We ran HSE06 on UCd₂O₅ in C2/c and found that its calculated least direct gap is 3.91 eV, its calculated band gap with spin-orbit coupling is 3.62 eV and its calculated least direct gap with spin-orbit coupling is 3.62 eV.

We ran r2SCAN on RuGaSr₄O₈ in Cmmm and found that its distance to the next valence band of its spin is 0.00 eV.